First-principles data

compound & symmetry & case & functional & result \\
\hline
MoTiTe4 & No. 10 & - & rev-vdW-DF2 & calculated VBM–CBM gap 0.00 eV \\
CuO & - & sheet, on the lattice of SnO & WC & work function φ 4.81 eV \\
TiSiO4 & No. 65 & uniaxial [001] strain of +4.5% & r²SCAN & calculated smallest valence-to-conduction band gap at the same k-point 1.611 eV \\
AlIn3Sc2N6 & No. 10 & - & SevenNet-l3i5 (machine-learned potential) & cell volume per atom 11.8 Å^3/atom \\